formula  case  functional  remark  result
amorphous In-Ga oxide (In:Ga = 3:1)  Ga atom (bonded to 4 O; 2.56 Å from the defect) at an O vacancy (charge +2; the missing O was bonded to 2 In and 1 Ga; nearest metals Ga at 2.3 Å, In at 2.5 Å, In at 2.5 Å, Ga at 2.6 Å and In at 2.9 Å)  LAK on r2SCAN geometries  such values missed their lab check; a learned potential made the glass  C_Q(⁷¹Ga) 22.5 MHz
amorphous In-Ga oxide (In:Ga = 1:5)  Ga atom (bonded to 4 O at 1.82 to 1.89 Å) (the 2nd highest in coupling of 4 such), defect-free, quenched sample 4  LAK on r2SCAN geometries  such values missed their lab check; a learned potential made the glass  C_Q(⁷¹Ga) 13.9 MHz
Ga-Zn-O in the amorphous phase (Ga:Zn at. ratio 1:5)  Ga atom (bonded to 4 O; 3.85 Å from the defect) at interstitial H (charge -1; as H on metal; nearest metals Zn at 1.6 Å, Ga at 1.7 Å, Ga at 3.1 Å, Zn at 3.2 Å and Zn at 3.4 Å)  r2SCAN  such values missed their lab check; a learned potential made the glass; usually not the lowest form at this charge  C_Q(⁷¹Ga) -12.8 MHz; quadrupolar asymmetry parameter ηQ 0.49
amorphous In-Ga-Zn oxide (In:Ga:Zn = 1:1:4)  Ga atom (bonded to 4 O; 3.86 Å from the defect) (the lower in coupling of 2 such) at an O vacancy with one H 3.0 Å away (charge -1; as H on metal; the missing O was bonded to 1 In and 2 Zn; the metals nearest to the vacant site are In at 1.5 Å, Zn at 1.7 Å, Zn at 2.6 Å, Ga at 3.1 Å and Zn at 3.1 Å)  LAK on r2SCAN geometries  such values missed their lab check; a learned potential made the glass; metals trap two of the electrons, and in HSE06 such forms are almost never as stable as charge +1  C_Q(⁷¹Ga) -23.5 MHz
Ga-Zn-O in the amorphous phase (Ga:Zn at. ratio 2:1)  Ga atom (bonded to 4 O; 3.27 Å from the defect) at interstitial H (charge -1; as H on metal; nearest metals Ga at 1.6 Å, Zn at 2.5 Å, Zn at 3.0 Å, Zn at 3.1 Å and Zn at 3.2 Å)  r2SCAN  such values missed their lab check; a learned potential made the glass; usually not the lowest form at this charge  C_Q(⁷¹Ga) 10.6 MHz; quadrupolar asymmetry parameter ηQ 0.58
a-InGaZnO (In:Ga:Zn = 10:1:1)  Ga atom (bonded to 4 O; to 5 O without the defect; 3.51 Å from the defect) at interstitial H (charge -1; as a hydroxyl; nearest metals Zn at 2.5 Å, In at 2.6 Å, In at 2.8 Å, In at 2.9 Å and In at 3.3 Å)  r2SCAN  such values missed their lab check; a learned potential made the glass; it may ionize in a larger cell; metals trap two of the electrons, and in HSE06 such forms are almost never as stable as charge +1  C_Q(⁷¹Ga) -16.7 MHz; quadrupolar asymmetry parameter ηQ 0.32
amorphous In-Ga-Zn oxide (In:Ga:Zn = 2:1:3)  Ga atom (bonded to 4 O; to 5 O without the defect; 2.28 Å from the defect) at an O vacancy (charge +2; the missing O was bonded to 1 In, 1 Ga and 2 Zn; nearest metals Zn at 2.2 Å, Ga at 2.3 Å, Zn at 2.4 Å, In at 2.6 Å and Zn at 3.4 Å)  LAK on r2SCAN geometries  such values missed their lab check; a learned potential made the glass  C_Q(⁷¹Ga) 17.7 MHz
a-InGaZnO (In:Ga:Zn = 1:4:1)  Ga atom (bonded to 4 O; 3.65 Å from the defect) at an O vacancy (charge 0; the missing O was bonded to 3 Ga and 1 Zn; nearest metals Ga at 1.4 Å, Ga at 1.8 Å, Ga at 2.4 Å, Zn at 2.5 Å and Ga at 3.7 Å)  LAK on r2SCAN geometries  such values missed their lab check; a learned potential made the glass; the sign means little, as η is near 1  C_Q(⁷¹Ga) 10.5 MHz
amorphous Ga-Zn oxide (Ga:Zn = 5:1)  Ga atom (bonded to 5 O; to 4 O without the defect; 2.27 Å from the defect) at interstitial H (charge -1; as a hydroxyl; nearest metals Ga at 2.3 Å, Zn at 2.4 Å, Ga at 2.6 Å, Ga at 3.1 Å and Zn at 3.2 Å)  LAK on r2SCAN geometries  such values missed their lab check; a learned potential made the glass; metals trap two of the electrons  C_Q(⁷¹Ga) 9.2 MHz
In-Ga-O in the amorphous phase (In:Ga at. ratio 1:1)  Ga atom (bonded to 5 O; to 4 O without the defect; 3.66 Å from the defect) at an O vacancy (charge +2; the missing O was bonded to 1 In and 2 Ga; nearest metals In at 2.4 Å, Ga at 2.9 Å, In at 3.3 Å, Ga at 3.4 Å and Ga at 3.5 Å)  LAK on r2SCAN geometries  such values missed their lab check; a learned potential made the glass; includes a lasting rearrangement of the glass  C_Q(⁷¹Ga) 13.1 MHz
a-InGaZnO (In:Ga:Zn = 3:1:1)  Ga atom (bonded to 4 O; 3.88 Å from the defect) at interstitial H (charge -1; as a hydroxyl; nearest metals Zn at 2.5 Å, Ga at 2.7 Å, In at 2.7 Å, Zn at 2.7 Å and In at 2.9 Å)  LAK on r2SCAN geometries  such values missed their lab check; a learned potential made the glass; it may ionize in a larger cell; metals trap two of the electrons, and in HSE06 such forms are almost never as stable as charge +1  C_Q(⁷¹Ga) -12.8 MHz
am-Ga2O3  Ga atom (bonded to 4 O at 1.77 to 1.87 Å), defect-free, melt-quenched sample 8  r2SCAN with semicore states  such values missed their lab check; a learned potential made the glass  C_Q(⁷¹Ga) 23.8 MHz
In-Ga-O in the amorphous phase (In:Ga at. ratio 1:2)  Ga atom (bonded to 4 O at 1.81 to 1.90 Å) (the higher in coupling of 2 such), defect-free, melt-quenched sample 6  r2SCAN with semicore states  such values missed their lab check; a learned potential made the glass  C_Q(⁷¹Ga) -16.7 MHz
a-InGaZnO (In:Ga:Zn = 4:2:3)  Ga atom (bonded to 4 O; to 5 O without the defect; 3.14 Å from the defect) at interstitial H (charge -1; as H on metal; nearest metals Zn at 1.6 Å, In at 2.0 Å, Zn at 2.7 Å, Zn at 2.8 Å and Zn at 3.1 Å)  HSE06 on r2SCAN geometries  such values missed their lab check; a learned potential made the glass; usually not the lowest form at this charge; includes a lasting rearrangement of the glass  C_Q(⁷¹Ga) 21.5 MHz
a-InGaZnO (In:Ga:Zn = 2:1:2)  Ga atom (bonded to 5 O at 1.90 to 2.00 Å), defect-free, melt-quenched sample 6  r2SCAN with semicore states  such values missed their lab check; a learned potential made the glass  C_Q(⁷¹Ga) 13.5 MHz
a-InGaZnO (In:Ga:Zn = 1:3:2)  Ga atom (bonded to 4 O; 3.44 Å from the defect) at an O vacancy (charge +2; the missing O was bonded to 2 Ga and 1 Zn; nearest metals Ga at 2.0 Å, Zn at 2.2 Å, Ga at 2.2 Å, Ga at 2.9 Å and Ga at 2.9 Å)  HSE06 on r2SCAN geometries  such values missed their lab check; a learned potential made the glass  C_Q(⁷¹Ga) 14.4 MHz
a-InGaZnO (In:Ga:Zn = 3:2:1)  Ga atom (bonded to 4 O; to 5 O without the defect; 2.40 Å from the defect) at an O vacancy (charge +2; the missing O was bonded to 1 In and 2 Ga; nearest metals In at 2.2 Å, Ga at 2.4 Å, Ga at 3.2 Å, In at 3.7 Å and Ga at 3.8 Å)  LAK on r2SCAN geometries  such values missed their lab check; a learned potential made the glass  C_Q(⁷¹Ga) 22.4 MHz
Ga-Zn-O in the amorphous phase (Ga:Zn at. ratio 1:1)  Ga atom (bonded to 5 O at 1.84 to 2.07 Å), defect-free, melt-quenched sample 3  r2SCAN with semicore states  such values missed their lab check; a learned potential made the glass  C_Q(⁷¹Ga) 18.2 MHz
amorphous In-Ga-Zn oxide (In:Ga:Zn = 4:1:1)  Ga atom (bonded to 4 O; 2.99 Å from the defect) at an O vacancy holding two H (charge +2; as one H on metal and a hydroxyl; the missing O was bonded to 4 In; nearest metals In at 2.1 Å, In at 2.3 Å, In at 2.5 Å, In at 2.6 Å and Ga at 3.3 Å)  LAK on r2SCAN geometries  such values missed their lab check; a learned potential made the glass  C_Q(⁷¹Ga) 11.9 MHz
Ga-Zn-O in the amorphous phase (Ga:Zn at. ratio 1:2)  Ga atom (bonded to 4 O; 3.72 Å from the defect) at an O vacancy holding two H (charge +2; as one H on metal and a hydroxyl; the missing O was bonded to 2 Ga and 1 Zn; nearest metals Ga at 1.9 Å, Ga at 1.9 Å, Ga at 2.9 Å, Zn at 3.0 Å and Zn at 3.3 Å)  LAK on r2SCAN geometries  such values missed their lab check; a learned potential made the glass  C_Q(⁷¹Ga) 16.4 MHz
amorphous In-Ga-Zn oxide (In:Ga:Zn = 1:1:2)  Ga atom (bonded to 3 O; to 4 O without the defect; 2.41 Å from the defect) at an O vacancy holding one H (charge +1; as H on metal; the missing O was bonded to 2 Ga and 1 Zn; nearest metals Ga at 1.7 Å, Zn at 2.1 Å, Ga at 2.4 Å, Zn at 3.5 Å and Zn at 3.6 Å)  LAK on r2SCAN geometries  such values missed their lab check; a learned potential made the glass  C_Q(⁷¹Ga) 60.1 MHz
a-InGaZnO (In:Ga:Zn = 1:3:6)  Ga atom (bonded to 4 O at 1.79 to 1.89 Å), defect-free, melt-quenched sample 5  LAK on r2SCAN geometries  such values missed their lab check; a learned potential made the glass; the sign means little, as η is near 1  C_Q(⁷¹Ga) -20.4 MHz
amorphous InGaZnO4 with a low mass density of 4.75 g cm⁻³  Ga atom (bonded to 5 O; 3.46 Å from the defect) at an O vacancy (charge +2; the missing O was bonded to 1 In, 1 Ga and 2 Zn; nearest metals Zn at 1.9 Å, Ga at 2.2 Å, In at 2.6 Å, Zn at 2.7 Å and Zn at 3.0 Å)  HSE06 on r2SCAN geometries  such values missed their lab check; a learned potential made the glass; includes a lasting rearrangement of the glass  C_Q(⁷¹Ga) -21.1 MHz
amorphous In-Ga oxide (In:Ga = 2:1)  Ga atom (bonded to 4 O; 3.19 Å from the defect) at an O vacancy holding one H (charge +1; as H on metal; the missing O was bonded to 1 In and 2 Ga; nearest metals In at 1.6 Å, Ga at 1.9 Å, Ga at 3.2 Å, In at 3.2 Å and Ga at 3.3 Å)  HSE06 on r2SCAN geometries  such values missed their lab check; a learned potential made the glass; includes a lasting rearrangement of the glass  C_Q(⁷¹Ga) -21.6 MHz